## Si(111) with a single hydrogen atom chemisorbed on each first-layer silicon atom, etch step (*Si)SiH(OH)2 + HF(g) → *SiH + SiHF(OH)2(g) (HF breaking the last Si-Si back bond), simulation box with 1.15 nm² in-plane area
HSE06-D3(BJ)//r2SCAN+rVV10 with a CCSD(T) cluster correction results
remark: not checked against measurements
adsorption energy before reaction (negative if bound): -0.39 eV
reaction energy (from the separated reactants to the separated products): -1.36 eV
reaction energy (from the separated reactants to the adsorbed products, before desorption): -1.60 eV
desorption energy of the gaseous product: 0.25 eV